Simulation summary

When a tantalum dopant on a silicon site (Ta_Si) in zinc-blende GeSi in F-43m (ordered supercell, defect charge +1, Ta displaced from the lattice site, akin to a vacancy–interstitial complex) is calculated with HSE06 (remark: from a small supercell, whose images affect the defect strongly), the interatomic distance between Ta and the closest of the silicon atoms neighboring it or its unrelaxed position is 2.49 Å, the stretching constant k(Ta–Si) for the nearest Si among atoms neighboring Ta or its starting site is 8.9 eV/Å², the Ta–Si distance for the 2nd to 3rd nearest Si atoms among the neighbors of Ta and of its initial site is 2.59 Å, the spring constant for stretching between tantalum and each of the 2nd through 3rd closest silicon atoms adjacent to it or to its initial position is 5.6 eV/Å², the Ta–Ge distance for the 2 nearest Ge atoms among the neighbors of Ta and of its initial site is 2.59 Å and the Ta–Ge stretching force constant for the 2 nearest Ge atoms among the neighbors of Ta and of its initial site is 6.5 eV/Å². When the gas-phase dissociative electron attachment e⁻ + Ga(OEt) → Ga + OEt⁻ is calculated with B2GP-PLYP-D3(BJ)//ωB97X-D3(BJ) (remark: not checked against measurements), the reaction threshold energy from thermochemistry at 0 K is 2.54 eV. When the complex formed by a germanium dopant on a silicon site and a nitrogen vacancy (Ge_Si–V_N) in beta-trisilicon tetranitride (charge -2, spin 1/2, on the N site with 3 Si at a mean 1.74 Å, about Cs symmetry, nucleus: N with 2 Si at 1.69 to 1.72 Å and 1 Ge at 2.01 Å, 2.01 Å from the atom with the most spin) is calculated with PBEsol on HSE06 geometries, the ¹⁴N isotropic hyperfine coupling constant is -2.51 MHz, the dipolar hyperfine coupling T of ¹⁴N (A∥ = A_iso + 2T) is -0.17 MHz, the C_Q(¹⁴N) is -2.79 MHz and the N↑ − N↓ in the atom's Voronoi cell is -0.003 electrons. We ran rev-vdW-DF2//r²SCAN+rVV10 on the reaction H2 → H* + H* on wurtzite-type CoO(0001) surface with a bridging OH coverage of 5.7 nm⁻² (model of the native oxide of Co) (surface cell area 1.40 nm²) (remark: not checked against measurements; this method nearly closes the oxide's gap) and found that its energy change of reaction from isolated reactants to adsorbed products is -0.23 eV. When the gas-phase dissociative electron attachment e⁻ + BMeBr → BMe + Br⁻ is calculated with B2GP-PLYP-D3(BJ)//ωB97X-D3(BJ) (remark: not checked against measurements), the reaction threshold energy from thermochemistry at 0 K is 0.11 eV. When a surface W atom (bonded to 10 W, and to N, C and Si of the adsorbate; 0.1 Å above the adsorbate-free surface's top heavy atom) beside reacted SiH(NMe2)3 (split into C6H18N3Si (on W) and H (on W)) on uncovered (110) face of tungsten (θ = 0.88 nm⁻²) is calculated with r²SCAN+rVV10 (remark: other products may be lower), the lower end of the W–W bond-length range is 2.74 Å, the largest bond length d(W–W) is 3.18 Å, the surface–adsorbate W–N bond length is 2.20 Å, the surface–adsorbate W–C bond length is 2.37 Å and the surface–adsorbate W–Si bond length is 2.69 Å. We ran r2SCAN on wurtzite GaN with 33.3% Sc on the cation sublattice ((0001) thin film, in-plane biaxial strain -3%, one Ga₃₂Sc₁₆N₄₈ quasirandom supercell, homogeneous ferroelectric switching along the path through the planar h-BN-like configuration) (remark: not checked against measurements) and found that its energy barrier to polarisation reversal, ΔE_b is 499.5 meV per formula unit and its energy of the switched state relative to the initial state, with the dopant sites unchanged is 0.9 meV per formula unit. We ran rev-vdW-DF2//r²SCAN+rVV10 on the etch step (*F)3(*O)2(*OH)ZrF → the surface without it + ZrF4(g) (ZrF4 leaving; once the site has reacted with 4 HF) on bare monoclinic ZrO2(-111) (1.33 nm² cell) (remark: not checked against measurements) and found that its reaction energy to the separated products is 3.23 eV. When O-segregated Rh(111)/TiN(001) coincidence interface (A = 1.00 nm² per solute, coincidence lattice of 16:11 surface meshes, azimuthal rotation 4.3°, TiN strained by 2.4% and -0.8%) is calculated with PBEsol (remark: the same calculation in r2SCAN missed its lab check; an idealized interface, with no sites tried inside the TiN), the ΔW_sep per solute atom (Rice-Wang), solute on the TiN fracture surface, negative for embrittlement is -1.89 eV. We ran r²SCAN+rVV10 on GeH₄(ads) on clean Al(111) (not dissociated, surface concentration 0.91E14 cm-2) and found that its E_def(surface) is 0.00 eV, its deformation energy of the adsorbate is 0.00 eV, its interaction energy between the distorted adsorbate and distorted surface is -0.20 eV, its E_ads,nl (nonlocal dispersion part of the adsorption energy) is -0.12 eV, its ΔE_ZPE on adsorption is 0.01 eV and its highest harmonic vibrational frequency of the adsorbate is 2156 cm-1. When Sc,F-codoped monoclinic HfO₂ (P21/c) with Sc on 6.25% of cation sites and F on 3.12% of anion sites (0 GPa, Hf₃₀Sc₂O₆₂F₂ quasirandom supercell, single configuration) is calculated with r2SCAN (remark: not checked against measurements), the mean high-frequency relative permittivity is 4.48. When an Sc_Al–V_N pair at the 180° domain wall lying in the (10-10) plane of wurtzite AlN (IDB*, zigzag orientation, q = +1, defect components at r_1 = (0.333, 0.667, 0) and r_2 = (0.333, 0.667, 0.5) (non-polar parent cell), wall cross-section 93 Å² per defect) is calculated with PBEsol on r²SCAN+rVV10 geometries (remark: not checked against measurements; uncorrected for its images' field, which can attract the wall), the defect–wall interaction energy, with attraction counted as positive is 0.232 eV and the magnitude of the energy change of the defect from one domain to the other is 0.183 eV. When a lone ruthenium atom on copper (111) carrying 25% of a monolayer of sulfur is calculated with r²SCAN+rVV10 (remark: functionals disagree on its spin; the added element's arrangement is assumed), the distance to the closest S atom at the energetically most favorable site is 2.30 Å, the z_ad − z_top(clean) at the lowest-energy site is 0.31 Å, the net Bader charge at the lowest-energy adsorption site is 0.51 e and the abs(m_s) of the adatom from Hirshfeld partitioning, lowest-energy adsorption site is 1.20 μB. We ran rev-vdW-DF2 on *Ir(CH₂CHCH₂)(CO)₃ → *Ir(CH₂CCH₂)(CO)₃ + *H over Ir(111) (remark: this method puts whole depositions too far uphill; a bond is so stretched that an adsorbate may be little more than its pieces; a ligand is bound by another atom than usual) and found that its reaction energy for separately adsorbed reactants and products is -0.28 eV. When the loss of H⁺ and H₂O from the neutral complex [Sb(H₂PO₄)(OH)₂(H₂O)₂] to form [Sb(HPO₄)(OH)₂(H₂O)]⁻ in water (ligand, in any protonation state: phosphate) is calculated with ωB97M-V/C-PCM//B3LYP-D4 with no outer waters and a literature proton hydration energy (remark: the same calculation in ωB97M-V/SMD missed its lab check), the pK_a at 25 °C is 4.2. When the reactant complex of the gas-phase protolysis Si(CH3)3(N(CH3)2) + HCOOH → Si(CH3)3(OCHO) + HN(CH3)2 (total electron spin 0) is calculated with PBE0-D3(BJ)//ωB97X-D3(BJ) (remark: not checked against measurements), the ΔH_298 with respect to the isolated reactants is -52.4 kJ mol⁻¹.